r2SCAN meta-GGA gives a Ga atom (bonded to 5 O; 3.82 Å from the defect) at an O vacancy with one H 3.7 Å away (charge -1; as H on metal; the missing O was bonded to 1 In and 2 Ga; the metals nearest to the vacant site are In at 1.5 Å, In at 2.0 Å, In at 2.4 Å, In at 3.3 Å and Ga at 3.3 Å) in amorphous indium-gallium oxide (1:1 In:Ga) (remark: such values missed their lab check; a learned potential made the glass; it may ionize in a larger cell; metals trap two of the electrons, and in HSE06 such forms are almost never as stable as charge +1) a ⁷¹Ga quadrupolar coupling constant C_Q of -9.8 MHz and a quadrupolar asymmetry parameter ηQ of 0.81.
RPBE gives a CsCl-type NiAl bicrystal with Cu-for-Al substitution at its Σ5 (210)[001] symmetric tilt boundary (1.36 solute atoms per nm²) (remark: not checked against measurements) a lowest segregation energy relative to the same kind of site in bulk NiAl (negative if bound) of -0.13 eV.